DFT results

At the PBEsol on HSE06 geometries level, Pt on Si's site next to interstitial C in diamond cubic Si in Fd-3m (charge +1, spin 1/2, about Cs symmetry, nucleus: Si with 1 C at 1.84 Å, 3 Si at 2.33 to 2.44 Å and 1 Pt at 2.68 Å, 1.84 Å from the atom with the most spin) shows a Voronoi spin population of the atom of 0.017 electrons.

According to r2SCAN + transition-state theory with r2SCAN vibrations, CaSi in Cmcm (0.2 at% Si above stoichiometry) (remark: this method missed its lab check on diffusion in compounds; uses lower magnetic states in which it wasn't relaxed; a lower path may exist) has an Arrhenius activation energy of the c-axis mass-transport diffusion coefficient of complete formula units (not a tracer coefficient) at 300 °C of 1.61 eV, a log10 of the mass-transport (not tracer) diffusion coefficient of whole formula units in cm²/s at 100 °C along the c axis of -24.1, a log10 of the mass-transport (not tracer) diffusion coefficient of whole formula units in cm²/s at 300 °C along the c axis of -16.8, a log10 of the mass-transport (not tracer) diffusion coefficient of whole formula units in cm²/s at 400 °C along the c axis of -14.7, a pre-exponential factor of the net-transport (non-tracer) diffusion coefficient of whole formula units along the c axis of 0.002 cm²/s and a c-axis activation volume for net diffusive transport of whole formula units (not tracer diffusion) of 0.80 atomic volumes.

At the transition-state theory on RPBE with r2SCAN+rVV10's prefactor level, a single Cl adatom on Cu(111) (remark: the same calculation in r2SCAN+rVV10 missed its lab check on barriers; only a scale, as the barrier is under 3 kT) shows an adatom hop rate per path along the easy diffusion direction at 25 °C of 2.9e+11 s⁻¹, an adatom hop rate per path along the easy diffusion direction at 100 °C of 4.4e+11 s⁻¹, an adatom hop rate per path along the easy diffusion direction at 250 °C of 7e+11 s⁻¹ and an adatom hop rate per path along the easy diffusion direction at 400 °C of 9.1e+11 s⁻¹.

According to rev-vdW-DF2 on r2SCAN+rVV10 geometries, single Ga atom on freestanding pristine monolayer PtSe2 in the 1T phase (remark: not checked against measurements; a trap on the path costs more to leave) has an out-of-plane migration barrier through the layer from the landing site of 1.66 eV.

At the transition-state theory on HSE06-D3(BJ)//r2SCAN+rVV10 level, the reaction O-H* + HfCp2Cl2 → O-Hf(C5H5)Cl2* + CpH (HfCp2Cl2 = dichlorobis(cyclopentadienyl)hafnium) at a full inhibitor layer of (dimethylamino)trimethylsilane (bound by SiMe3(NMe2) + H* → SiC3H9* + C2H7N; 2.8 per nm²), less one molecule per cell, on a-SiO2 with an OH site density of 4.1 sites/nm² (1.45 nm² surface unit cell, gas-phase pressure of 10 Pa) (remark: not checked against measurements; one patch of a glass that a learned potential made; the slab has a lower form; with estimated vibrations) shows a log10 of net reaction events per site per second at 150 °C, disregarding competing reactions of -17.6, a log10 of net reaction events per site per second at 250 °C, disregarding competing reactions of -14.9 and a log10 of net reaction events per site per second at 350 °C, disregarding competing reactions of -13.0.

At the rev-vdW-DF2 with HSE06 band edges level, interstitial Au in 2H-WSe2 in P63/mmc (with the pure elements as reservoirs) (remark: a lower state may be missing; not checked against measurements) shows an E_form (EF at midgap) of 2.90 eV and a favoured charge state with the Fermi energy at the middle of the band gap of 1 e.

According to r2SCAN+rVV10//rev-vdW-DF2, the reaction chain-C6* → CCCCC* + C* on Si-terminated tetragonal WSi2(112) (chain-C6: a chain of bare carbon atoms) (remark: not checked against measurements; the surface itself rearranges) has a surface reaction energy ΔE, each adsorbate in its own cell of 0.71 eV.

At the ωB97M-V//ωB97X-D3(BJ) level, the gas-phase dissociative electron attachment e⁻ + nBu → CH3CH2CH2CH + H⁻ (parent molecule: butyl radical) (remark: not checked against measurements; a ground state's spin is unsure) shows a thermodynamic energy threshold E_thr at 0 K of 3.83 eV.

According to r2SCAN on HSE06 geometries, Va_O in zincite (ZnO) (charge +1, spin 1/2, about C3v symmetry, nucleus: Zn with 4 O at 1.96 to 2.00 Å, 3.17 Å from the atom with the most spin, mean of 6 alike) (remark: this charge is never the stable one; the isotropic part lacks core polarization) has an a_iso(⁶⁷Zn) of 2.36 MHz and an axial component (A∥ − A_iso)/2 of the ⁶⁷Zn hyperfine tensor of 0.31 MHz.

At the ωB97X-D3(BJ) level, gaseous SeCl(NCO)⁺ (doublet, cation of: chloro(isocyanato)selenium) shows an internuclear separation R(Se–Cl) of 2.080 Å, an internuclear separation R(Se–N) of 1.735 Å and an angle Cl-Se-N of 105 degrees.

According to ωB97M-V//ωB97X-D3(BJ), the gas-phase dissociative electron attachment e⁻ + SiH2(OSiMe3) → SiH2⁻ + OSiMe3 (remark: not checked against measurements) has a thermodynamic energy threshold E_thr at 0 K of 3.38 eV.

According to B2GP-PLYP-D3(BJ)//ωB97X-D3(BJ), the gas-phase dissociative ionization e⁻ + CuCp(OH) → Cu(OH)⁺ + Cp + 2 e⁻ (remark: not checked against measurements) has a thermodynamic energy threshold E_thr at 0 K of 10.85 eV.